{"compound": "amorphous GaZnO_x (Ga/Zn = 1/2)", "system": "O atom (neighbours Ga at 1.92 Å (which has 4 O), Ga at 1.93 Å (4 O), Zn at 1.94 Å (3 O); 2.93 Å from the defect) at an O vacancy holding one H (charge +1; as H on metal; the missing O was bonded to 1 Ga and 3 Zn; nearest metals Ga at 1.9 Å, Zn at 2.0 Å, Zn at 2.5 Å, Zn at 2.6 Å and Zn at 3.5 Å)", "method": "r²SCAN ΔSCF", "remark": "not checked against measurements; a learned potential made the glass; without the cell's charged background, about 0.2 eV higher per unit of positive charge", "O 1s BE shift vs. mean O BE of the defect-free film [eV]": 0.30}